First-principles data

a-HfO2 (6.7 OH/nm²), surface Hf atom (bonded to 6 O, and to O of the adsorbate; 3.3 Å below the adsorbate-free surface's top heavy atom) beside intact adsorbed Co(CO)3(NO), adsorbed at an areal density of 0.84/nm²; r2SCAN ΔSCF on r2SCAN+rVV10 geometries (remark: its lab check passed, but had no case like this; one small patch, and a learned potential made the glass; its calibration, in a metal, may not carry over; less sure, as electrons probably drifted into a level that the hole pulls down; less sure for a transition metal in a compound); core-level Hf 4f7/2 binding energy (from the vacuum level of the adsorbate-free surface, calibrated to one measured line) 20.83 eV